Calculated properties

crystal	space group	system	functional	remark	result
hydroxylated α-Al2O3(0001) with a bridging OH density of 15.3 nm⁻²	-	band of the rock of CH3 bonded to Si (mixed with the bend of OH bonded to two Al; the highest in wavenumber of 3 such; 3 modes per cell) at the reacting site after the step O-H* + SiMe3Cl → O-SiMe3* + HCl, supercell cross-section 1.4 nm²	r2SCAN+rVV10	such values missed their lab check in r2SCAN+rVV10; the product may have lower forms	intensity-weighted average harmonic wavenumber 834 1/cm; harmonic frequency with H replaced by D 697 1/cm
elementary step WO2Cl2* + B* → WO2Cl* + BCl* on W(110)	-	-	RPBE//rev-vdW-DF2	this method puts whole depositions too far uphill; a pose with a barely broken bond is lower	energy change of the surface reaction, each species adsorbed on its own -0.49 eV
CH2N* → CH2* + N* on Ru(10-15)	-	-	rev-vdW-DF2	-	C–N distance in the transition state, breaking bond 2.09 angstrom; imaginary frequency of the transition state (magnitude, rigid slab) 374 1/cm; net charge on the adsorbate at the saddle point (Bader partitioning) -1.07 e; zero-point energy correction to the forward activation energy -0.09 eV
rutile germanium(IV) oxide	-	F–vacancy defect pair (FO–VGe), charge -2, spin 1/2, about Cs symmetry, nucleus: O with 2 Ge at 1.91 Å, with the most spin	PBEsol on HSE06 geometries	-	isotropic part of the ¹⁷O hyperfine tensor -19.4 MHz; A_dip(¹⁷O) (A∥ = A_iso + 2A_dip) -83.4 MHz; ¹⁷O quadrupolar coupling constant C_Q -5.89 MHz; Voronoi spin population of the atom 0.567 electrons
gas-phase reaction Mo(O)HBr3 → MoOBr2 + HBr	-	-	ωB97M(2)//PBE0-D3(BJ)	not checked against measurements	ΔrH(298 K) 72.6 kJ/mol
vapor-phase ligand metathesis of RuF5 with Si2H6 giving RuHF4 and SiH3SiH2F	-	-	transition-state theory with Eckart tunneling on ωB97M-V//ωB97X-D3(BJ)	not checked against measurements; in ωB97M-V at 300 °C it's limited by collisions, so only an upper bound; overstated, as the saddle lies below the reactants	log₁₀[k_∞(100 °C)/(cm³ molec⁻¹ s⁻¹)] -9.5; log₁₀[k_∞(200 °C)/(cm³ molec⁻¹ s⁻¹)] -9.5; log₁₀[k_∞(300 °C)/(cm³ molec⁻¹ s⁻¹)] -9.6; log₁₀[k_∞(400 °C)/(cm³ molec⁻¹ s⁻¹)] -10.0
second transition state in the aqueous cleavage of the Ti-O bond of Ti(OH)3-OTi(OH)3 (a cluster model of TiO2) by HO2⁻ (keeping its O-O bond)	-	3 further explicit waters, etchant at 1 mol/L, a path on which the metal first binds the new group; at this point: H transfer	B3LYP-D4/C-PCM	-	distance between the central Ti and the leaving O 1.837 angstrom; modulus of the imaginary frequency ω_i 805 1/cm
clean Si(111)-2×2 with adatoms	-	reaction SiH3Cl(g) → SiH2Cl* + H* (dissociative adsorption; SiH2Cl goes to the Si rest atom and H to the Si adatom) at an adatom and the nearest rest atom (bare Si and bare Si), slab area 1.54 nm² per cell	r2SCAN+rVV10	so low a frequency is only rough	saddle-point imaginary-mode frequency (lower bound) 83 1/cm
amorphous InGaZnO4	-	reaction Ga-O + H2 → Ga-H + H-O of one molecule with one Ga-O bond, at one 2.01 Å bond picked as typical, with the attacked Ga bonded to 5 O, and the leaving O to 2 Ga and 2 Zn at angles of 89°, 106° and 126° to the bond	rev-vdW-DF2 on r2SCAN+rVV10 geometries	barely checked against measurements; a learned potential made the glass; other bonds change too; probably about 0.2 eV too low, to judge by coupled cluster on molecules; the search is unsure in glasses with a metal; reducing the cations instead may be far more favourable	transition-state energy relative to the gas-phase molecule and pristine glass 2.07 eV; barrier to reaction from the molecule's energetically most favourable state beside the bond 0.21 eV
tungstenite (tungsten(IV) sulfide)	P63/mmc, No. 194	I at the S position (IS)	DD-RSH-CAM	this method missed its lab check on levels	0–0 transition energy for hole capture starting from charge state 0 1.17 eV; d_FC (hole capture, initial charge state 0) 0.10 eV; mean phonon energy ħω for hole capture at q = 0 25 meV; lower limit of the Huang-Rhys parameter for hole capture at q = 0 4.2; classical hole capture barrier (q = 0) 2.71 eV; PL peak position for radiative hole capture by the 0 charge state 1.06 eV
baddeleyite-type hafnium(IV) oxide	-	Sn–vacancy defect pair (SnHf–VO), O site in a shell of 3 Hf, mean radius 2.08 Å, charge states +1 and 0 with net moments of 1 μB and 0 μB respectively	DD-r2SCAN	one charge is never the lowest (negative U)	configuration coordinate displacement ΔQ for the +1/0 transition 4.64 amu^½ Å; maximum atomic displacement between charge states +1 and 0 0.37 angstrom
amorphous indium gallium zinc oxide with an atomic ratio of In:Ga:Zn = 3:2:1	-	Zn atom (neighbours O at 1.92, 1.94, 2.04 and 2.13 Å; nearest metal Ga at 3.02 Å), defect-free, melt-quenched sample 2	r2SCAN	not checked against measurements; a learned potential made the glass	initial-state Zn 1s core-level binding energy shift relative to the Zn average in the defect-free film 0.26 eV